Simulation summary

In4IBr3 (space group Cmmm) | r²SCAN+rVV10 | distance to the next valence band 0.08 eV